compound	theory	remark	thermochemical threshold energy at 0 K [eV]
reaction SbHCl2(g) + e⁻ → SbHCl⁻(g) + Cl(g)	ωB97M-V//ωB97X-D3(BJ)	not checked against measurements	1.63